{"formula": "Cd2K2STeSe", "sg": "Cm, no. 8", "xc": "LDA", "remark": "doubtful: it includes the strain energy of another functional's geometry", "energy of mixing ΔE_mix (reference states: K2Cd2STe2 and K2Cd2SSe2, both in space group C2/m) [meV atom⁻¹]": 5.321}